DFT results

[HSE] CdHgS2 in Pmn21: calculated energy gap = 0.8 eV
[MACE-MPA-0 (machine-learned potential)] Zn7CdO8 in Amm2: lowest zone-centre optic mode frequency (negative when imaginary) = 56.74 cm^-1
[PET-OMat-S (machine-learned potential)] BiSnCa6N2 in Fm-3m: average volume per atom = 24 Å³ per atom
[GGA-PBE] PtRh5B6 in R32, -0.5% isotropic strain within the (0001) plane (remark: doubtful): near-Fermi-level density of states (DOS, window half-width ≈ 0.4 eV) = 0.238 states/eV per atom
[PET-OMat-S (machine-learned potential)] cubic barium metaplumbate: polycrystalline shear modulus in the Voigt-Reuss-Hill approximation = 62.13 GPa, Hill-averaged Young's modulus = 154.6 GPa, elastic constant C11 = 201.4 GPa, elastic constant C12 = 50.27 GPa, elastic constant C44 = 54.50 GPa, Poisson's ratio from the Hill-averaged bulk and shear moduli = 0.244
[GGA-PBE] TiTa2CN2 in Pm: average volume per atom = 11 Å³ per atom
[WC] wurtzite zinc telluride in P63mc: E_form = -0.2 eV atom⁻¹; vs measured: ZnTe (F-43m): formation enthalpy -119.3 kJ/mol (298 K)
[GGA-PBEsol] IrMoGe2 in P21, -2.4% isotropic strain within the (001) plane: average volume per atom = 15 Å³ per atom
[GFN1-xTB (tight binding)] Mo6InS8 in R-3, -2.25% biaxial strain in the (0001) plane: average volume per atom = 17 Å³ per atom
[GGA-PBE] CdHgSTe in P3m1, +0.8% biaxial strain in the (0001) plane: average volume per atom = 32 Å³ per atom
[r²SCAN] TaCl4 in P4/mcc: theoretical density = 3.635 g/cc, ⟨dNN⟩ = 2.537 angstrom, unit-cell parameter a = 7.162 angstrom, cell length c = 5.749 angstrom, mean distance d_avg of the 5 nearest atoms from the Cl site = 2.852 angstrom; vs measured: TaCl4 (phase not stated): density 4.35 g/cm³
[GGA-PBEsol] 2H delafossite copper indium oxide (remark: doubtful): elastic constant C11 = 179.0 GPa, elastic constant C12 = 77.99 GPa, Poisson's ratio from the Hill-averaged bulk and shear moduli = 0.376, longitudinal sound velocity vl (polycrystalline) = 5.364 km s⁻¹